First-principles data

compound, system, functional, remark, E_mix (reference: CdGeBr6 and CdGeCl6 sheets of the same type) [meV/atom]
CdGeBr4Cl2, two-dimensional crystal, GGA-PBEsol, doubtful: the cell and its end members may not have kept one structure, 2.013